| crystal | system | functional | remark | potential energy (relative to the slab at rest and the projectile far away) [eV] |
|---|---|---|---|---|
| bare W(110) | one impact of a neutral 5 eV F atom, incident along the normal, aimed at a point 0.1 Å from the highest W atom, on a line that passes 0.10 Å from W at the top and 1.48 Å from W 2.1 Å below the top, slab at 0 K, at the moment of the greatest force on the projectile | r2SCAN+rVV10 on r2SCAN geometries | not checked against measurements; one trajectory, not a mean | 4.58 |
| bromine-terminated silicon (100) in the 2×1 reconstruction (one Br at each end of every dimer) | one impact of a neutral 35 eV Ar atom, incident along the normal, aimed at a point 0.1 Å from the highest Si atom, on a line that passes 0.77 Å from Br 2.1 Å above the top and 0.10 Å from Si at the top, slab at 0 K, at the moment of the greatest force on the projectile | PBEsol on r2SCAN geometries | not checked against measurements; one trajectory, not a mean | 18.27 |
| bare Pt(111) | one impact of a neutral 6.8 eV Xe atom, incident at 45° from the normal, on a line that passes 1.72 Å from Pt at the top and 1.99 Å from Pt at the top, slab at 0 K, at the moment of the greatest force on the projectile | r2SCAN+rVV10 on r2SCAN geometries | not checked against measurements; one trajectory, not a mean | 1.82 |